Calculated properties

crystal  space group  system  functional  remark  electron band mass [m0]
C₂H₆Mg  P2₁/c, No. 14  -  rVV10  -  0.47
Zr₄Pt₄SnGeSi₂  Pm, No. 6  -2.4% uniaxial strain along [001]  hybrid DFT (HSE06)  doubtful  0.97
SeO₂Cl₂  Fdd2, No. 43  at 4 GPa  BLYP+D3(BJ)  doubtful: it relaxed to a cell whose proportions differ from the given one's by over 8%  0.48
Sn₃CdS₄  P4̄3m, No. 215  -  DFT (r2SCAN)  -  0.35
ordered Hf₀.₈Zr₀.₂S₂  C2/m, No. 12  +4.5% shear strain between [010] and [001]  r²SCAN+D3(BJ)  doubtful  0.58
Li₂MgBeN₂  R3m, No. 160  -  hybrid DFT (HSE06)  -  0.37
AlN  F-43m  -  MGGAC  -  0.38
Cu₂HgSiS₂TeSe  P1, No. 1  -1.5% biaxial strain in the (001) plane  DFT-PBEsol  doubtful: the gap is so narrow that the bands may be inverted  0.07